Compound  Symmetry  Case  Method  Remark  Substitutional energy [eV]
YSb4Te7  P-3m1  Nb substituting for Sb (6-fold site), 1 in 12  DFT-LDA  doubtful: it includes the strain energy of another functional's geometry  0.44